Simulation summary

We ran DFT-PBEsol on the Y(Sc) defect (site 2 of 2) in monoclinic ScAl2N3 in Cm (on 1 of 6 sublattice sites) and found that its lattice parameter a is 11.71 Å, its lattice constant b is 3.252 Å, its cell parameter along the c axis is 7.650 Å, its average nearest-neighbor distance at the 4-coordinate dopant site is 2.169 Å and its ΔV_atom/V_atom is 1.557 %.